Calculated properties

| crystal | symmetry | system | method | vacuum work function [eV] |
|---|---|---|---|---|
| Ho5Tl2Sb2 | Cmce | (001) surface | DFT (PBEsol) | 3.1 |